Computed values

SiSe (silicon monoselenide) (Imma, orthorhombic)
functional: rev-vdW-DF2
remark: doubtful: the gap is so narrow that the bands may be crossed or inverted
calculated smallest direct gap: 0.068 eV

C22H14N2 (P21/c, monoclinic), under 2 GPa pressure
functional: r2SCAN+D3(BJ)
remark: without LO-TO splitting
highest optical phonon frequency at Γ: 3560 cm-1